Crystal & Symmetry & Theory & Remark & Result & expt. \\
\hline
RbMnCl3 & P4/mbm & r2SCAN & not the ground state & theoretical density 3.180 g/cm³; mean distance to the closest neighbouring atom 2.731 Å; a-axis length 7.143 Å; unit-cell parameter c 5.052 Å; average distance between Rb and its 8 nearest neighbours 3.563 Å & RbMnCl3 (hexagonal, hexagonal BaTiO3 type, P63/mmc): density = 3.1 g/cm³ (immersion) \\
ordered GeTe$_{0.5}$Se$_{0.5}$ & P2/m & rVV10 & - & theoretical density 5.250 g/cm³; mean distance to the closest neighbouring atom 2.659 Å; average distance between Te and its 3 nearest neighbours 2.795 Å; average distance between Se and its 3 nearest neighbours 2.626 Å & - \\
ordered Sr$_{1.25}$Ca$_{0.75}$Ni & P1 & r2SCAN & - & theoretical density 3.239 g/cm³; mean distance to the closest neighbouring atom 2.743 Å; a-axis length 7.625 Å; lattice parameter b 7.627 Å; unit-cell parameter c 8.121 Å; average distance between Ca and its 3 nearest neighbours 2.944 Å & - \\
MnFeB$_2$ & Pmc2$_1$ & PBEsol & - & theoretical density 6.934 g/cm³; mean distance to the closest neighbouring atom 1.961 Å; average distance between Mn and its 7 nearest neighbours 2.140 Å; average distance between Fe and its 7 nearest neighbours 2.140 Å & - \\
Pt$_3$S$_3$TeSe$_2$ & Cm & r2SCAN+D3(BJ) & - & theoretical density 8.556 g/cm³; mean distance to the closest neighbouring atom 2.443 Å; a-axis length 12.28 Å; lattice parameter b 3.684 Å; unit-cell parameter c 8.423 Å; β (conventional cell) 100.0 deg & - \\
Ga$_3$SiCP$_2$N & Pm & r2SCAN & - & theoretical density 4.496 g/cm³; mean distance to the closest neighbouring atom 2.045 Å; a-axis length 5.773 Å; lattice parameter b 3.415 Å; unit-cell parameter c 6.093 Å; β (conventional cell) 90.08 deg & - \\
W2Ru4IrPt & Amm2 & r2SCAN & - & theoretical density 16.90 g/cm³; mean distance to the closest neighbouring atom 2.680 Å; a-axis length 4.371 Å; lattice parameter b 5.518 Å; unit-cell parameter c 9.444 Å; average distance between Ir and its 12 nearest neighbours 2.727 Å & - \\
Pt6Ag2Zn & Fmmm & r2SCAN & - & theoretical density 17.36 g/cm³; mean distance to the closest neighbouring atom 2.754 Å; a-axis length 3.906 Å; lattice parameter b 11.77 Å; unit-cell parameter c 12.08 Å; average distance between Ag and its 12 nearest neighbours 2.805 Å & - \\
tetragonal yttrium niobate & I4$_1$/a & r2SCAN & - & theoretical density 5.502 g/cm³; mean distance to the closest neighbouring atom 1.952 Å; a-axis length 5.199 Å; unit-cell parameter c 10.98 Å; average distance between Y and its 8 nearest neighbours 2.357 Å & density = 5.7 g/cm³ (fergusonite, tetragonal, natural mineral), a = 5.16, c = 10.91 Å (scheelite) \\
Ac$_4$CuAg$_3$O$_4$SeS$_3$ & Cm & HSE06 & - & theoretical density 7.929 g/cm³; mean distance to the closest neighbouring atom 2.480 Å; a-axis length 8.387 Å; lattice parameter b 8.333 Å; unit-cell parameter c 10.04 Å; β (conventional cell) 113.7 deg & - \\
ordered Hf$_{0.25}$Zr$_{0.5}$Ti$_{0.25}$Se$_2$ & C2/m & HSE06+D3 & - & theoretical density 5.592 g/cm³; mean distance to the closest neighbouring atom 2.609 Å; a-axis length 12.86 Å; lattice parameter b 7.421 Å; unit-cell parameter c 7.750 Å; β (conventional cell) 123.3 deg & - \\
delafossite silver nickelate & R$\bar{3}$m & r2SCAN & - & theoretical density 7.282 g/cm³; mean distance to the closest neighbouring atom 1.983 Å; average distance between Ag and its 2 nearest neighbours 2.077 Å & - \\
AgAu$_7$Sn$_8$Sb$_8$ & P1 & PBEsol & - & theoretical density 9.534 g/cm³; mean distance to the closest neighbouring atom 2.721 Å; a-axis length 6.678 Å; lattice parameter b 6.756 Å; unit-cell parameter c 13.17 Å; average distance between Au and its 6 nearest neighbours 2.744 Å & - \\
TaNb$_4$Se$_4$ & I4/m & r2SCAN & - & theoretical density 8.475 g/cm³; mean distance to the closest neighbouring atom 2.636 Å; a-axis length 9.961 Å; unit-cell parameter c 3.430 Å; average distance between Nb and its 7 nearest neighbours 2.721 Å; average distance between Ta and its 7 nearest neighbours 2.871 Å & - \\
In$_8$N$_4$P$_2$SbAs & Cm & PBEsol & - & theoretical density 6.046 g/cm³; mean distance to the closest neighbouring atom 2.317 Å; a-axis length 26.47 Å; lattice parameter b 3.837 Å; unit-cell parameter c 6.695 Å; β (conventional cell) 94.99 deg & - \\
Y$_2$Ni$_8$InSnAl$_4$ & C2/m & PBEsol & - & theoretical density 6.740 g/cm³; mean distance to the closest neighbouring atom 2.487 Å; a-axis length 17.14 Å; β (conventional cell) 97.73 deg; average distance between Sn and its 8 nearest neighbours 2.637 Å; average distance between In and its 8 nearest neighbours 2.656 Å & - \\
Cu2HgGeTe2S2 & Pmn21 & r2SCAN & - & theoretical density 6.162 g/cm³; mean distance to the closest neighbouring atom 2.414 Å; a-axis length 8.251 Å; lattice parameter b 6.976 Å; unit-cell parameter c 6.739 Å; average distance between S and its 4 nearest neighbours 2.402 Å & - \\
Sc$_2$Ag$_2$CrW$_3$O$_{16}$ & P$\bar{4}$m2 & HSE06 & - & theoretical density 5.940 g/cm³; mean distance to the closest neighbouring atom 1.828 Å; a-axis length 7.199 Å; unit-cell parameter c 6.286 Å; average distance between Cr and its 4 nearest neighbours 1.635 Å; average distance between W and its 4 nearest neighbours 1.781 Å & - \\
ordered BaSrHf0.5Ti0.5S4 & No. 38 & HSE06 & - & theoretical density 4.358 g/cm³; mean distance to the closest neighbouring atom 2.590 Å; a-axis length 6.798 Å; lattice parameter b 6.800 Å; unit-cell parameter c 15.38 Å; average distance between Ti and its 6 nearest neighbours 2.392 Å & - \\
ordered Mg$_{0.4}$Cd$_{0.1}$Hg$_{0.5}$S$_{0.2}$Se$_{0.8}$ & Pm & r2SCAN & - & theoretical density 5.782 g/cm³; mean distance to the closest neighbouring atom 2.589 Å; a-axis length 7.386 Å; lattice parameter b 4.271 Å; unit-cell parameter c 17.55 Å; β (conventional cell) 98.03 deg & - \\
YSc3Rh4Te4 & P-43m & HSE06 & - & theoretical density 7.566 g/cm³; mean distance to the closest neighbouring atom 2.715 Å; a-axis length 6.312 Å; average distance between Sc and its 4 nearest neighbours 2.715 Å; average distance between Y and its 4 nearest neighbours 2.789 Å & - \\
CaRhFeAsP & C2 & PBEsol & - & theoretical density 6.401 g/cm³; mean distance to the closest neighbouring atom 2.453 Å; average distance between P and its 5 nearest neighbours 2.332 Å; average distance between As and its 5 nearest neighbours 2.439 Å & - \\
AgIr$_2$Cu$_{21}$ & P2/m & PBEsol & - & theoretical density 10.67 g/cm³; mean distance to the closest neighbouring atom 2.508 Å; a-axis length 4.389 Å; lattice parameter b 10.30 Å; unit-cell parameter c 6.297 Å; β (conventional cell) 92.40 deg & - \\
Hf$_2$TiSnTe$_6$S$_2$ & P2/m & r2SCAN+D3(BJ) & - & theoretical density 6.454 g/cm³; mean distance to the closest neighbouring atom 2.679 Å; a-axis length 9.276 Å; lattice parameter b 3.830 Å; unit-cell parameter c 9.799 Å; β (conventional cell) 90.17 deg & - \\